Computed values

r2SCAN+rVV10 predicts that Ga1 H2 N1 O1 (space group Pmm2, No. 25) has a formation energy of -0.94 eV/atom.

r2SCAN+rVV10 predicts that the As22 La27 Te7 (100) surface (space group C2/m, No. 12) has a work function of 5.48 eV.

r2SCAN+rVV10 gives Ba2 Ca1 Mg2 O16 Si4 Sr3 (space group P3m1, No. 156) a shear modulus of 70 GPa and a Young's modulus of 176 GPa.

DFT (r2SCAN) gives Li2SrSiSe4 (space group I-42m) a formation energy of -1.39 eV/atom.